Crystal  Symmetry  Method  Result
Ag2Ga2TeSe3  C2  HSE06+D3  calculated E<sub>gap</sub> 1.5 eV
K<sub>3</sub>GaS<sub>3</sub>  P2<sub>1</sub>/c  r2SCAN  D<sub>calc</sub> 2.41 g cm⁻³; energy above the convex hull of competing phases -22 meV per atom; E<sub>coh</sub> per atom 3.36 eV per atom
IrSbSe<sub>4</sub>  C2/m  r2SCAN+rVV10  shear modulus 26 GPa; elastic modulus 65 GPa
Ba<sub>2</sub>Pd<sub>8</sub>As  Amm2  r2SCAN  ΔH<sub>f</sub> -0.6 eV per atom